Within r2SCAN+rVV10, polar orthorhombic (Pca21) Hf0.5Zr0.5O2 with Gd on 12.5% of the cation sites and Nb on 12.5% of the cation sites (stress-free, one quasi-random Hf12Zr12Gd4Nb4O64 cell) is found to have a mean static permittivity (at fixed strain) of 26.2, a static permittivity along the long axis a (at fixed strain) of 22.0, a static permittivity along b (at fixed strain) of 28.3 and a static permittivity along the polar axis c (at fixed strain) of 28.2.
Substitutional sodium on the zinc site in rhombohedral ZnInGaO4 (indium gallium zinc oxide) [R3m] (ordered structure, -1 charge state, defect concentration 1×10²⁰ cm⁻³, electron-phonon scattering neglected) was studied in PBEsol (partly with r2SCAN force constants) + T-matrix and Boltzmann transport (remark: the same calculation in r2SCAN missed its lab check on dopants that give free carriers; the defect's scattering is probably a little low; the change in the bonds probably reaches beyond the atoms calculated; the real, disordered material conducts heat much less well), where its mean phonon-defect scattering rate from the force-constant change alone (0.5 THz) equals 0.015 ns⁻¹, its mean phonon-defect scattering rate from the force-constant change alone (1 THz) equals 0.22 ns⁻¹, its mean phonon-defect scattering rate from the force-constant change alone (1.5 THz) equals 1.6 ns⁻¹, its mean phonon-defect scattering rate from the force-constant change alone (2 THz) equals 5.3 ns⁻¹, its mean phonon-defect scattering rate from the force-constant change alone (3 THz) equals 49 ns⁻¹ and its mean phonon-defect scattering rate from the force-constant change alone (4 THz) equals 27 ns⁻¹.